Simulation summary

compound  system  theory  remark  substrate kinetic energy Ek at 1.2 fs [eV]  substrate kinetic energy Ek at 7.1 fs [eV]  substrate kinetic energy Ek at 13.1 fs [eV]  substrate kinetic energy Ek at 19.7 fs [eV]  substrate kinetic energy Ek at 23 fs [eV]  substrate kinetic energy Ek at 31.3 fs [eV]
β-Si3N4(0001) (clean, reconstructed surface)  one impact of a neutral 25 eV Ar atom, along the surface normal, aimed 0.1 Å off the outermost atom (N), line of flight 0.10 Å from N at the top and 1.47 Å from Si 0.6 Å down from the top, substrate at 0 K, depths positive below the host's highest atom, negative above  r2SCAN molecular dynamics  one trajectory, not a mean  0.00  0.00  0.09  2.29  5.61  13.27